| crystal | space group | system | theory | remark | result |
|---|---|---|---|---|---|
| monoclinic SrHOI | No. 12 | La replacing Sr (La(Sr)), 1-in-8 replacement | BLYP | doubtful: the moment doesn't fit the electron count, so bands are partly filled on this k-mesh | net spin moment of the cell 0.887 μB; largest spin moment on one atom 0.384 μB |
| hexagonal Zr5AlC2 | No. 187 | neutral missing C atom (v(C)), 32-atom supercell, elemental reference states | hybrid DFT (HSE06) | doubtful: it includes the strain energy of another functional's geometry | formation energy 3.00 eV |
| tetragonal ordered BaIn0.5Ga1.5Ge2 | No. 115 | Zn replacing In (Zn(In)), 1-in-4 replacement | DFT (PBEsol) | doubtful | substitution energy -0.29 eV |
| rhombohedral Fe4Ni3(11-20) surface | No. 160 | d_slab = 6.2 Å | DFT-LDA | - | density of states within about 0.2 eV of the Fermi level 1.086 states/eV per atom; spin polarisation near the Fermi level -64.65 %; largest spin moment on one atom 3.073 μB |